DFT results

formula & system & method & remark & initial-state oxygen 1s core-electron binding energy minus its mean value in the film without defects [eV] & change in the atom's initial-state O 1s binding energy on introducing the defect [eV] \\
\hline
amorphous InGaZnO4 (cooled at 3 K/ps) & O atom (bonded to 2 In and 2 Zn; 2.88 Å from the defect) at interstitial H (charge -1; as H on metal; nearest metals In at 1.9 Å, Zn at 1.9 Å, Zn at 2.5 Å, In at 3.2 Å and In at 3.3 Å) & DFT (r2SCAN) & not checked against measurements; a learned potential made the glass; usually not the lowest form at this charge; includes a lasting rearrangement of the glass; without the cell's charged background, about 0.2 eV higher per unit of positive charge; with the core hole its sign may differ & 0.06 & 0.12 \\